Ag1 Au1 Hf1 Zr1 (P4mm); GAM; density of states within about 0.2 eV of the Fermi level 0.561 states/eV per atom; mean Fermi velocity 4.441 10⁵ m/s; Drude plasma energy (mean over directions) 4.071 eV; Drude plasma energy (in the basal plane) 4.268 eV; Drude plasma energy (along c) 3.644 eV; resistivity times mean free path, ρλ (mean over directions) 14.59 10⁻¹⁶ Ω m²
Cd1 Te2 Zn1 (Pmm2); HISS; calculated smallest direct gap 2.146 eV
C1 Ge2 Si2 Zr1 (Imm2), ε_biax = +3% in the (100) plane; r2SCAN meta-GGA; longest distance from Ge to its first shell of neighbours 2.539 Å; strain normal to the (100) plane -1.270 %
Ge2 Si1 (Pnnm); HSE06 hybrid DFT; volume 18.1 Å³ per atom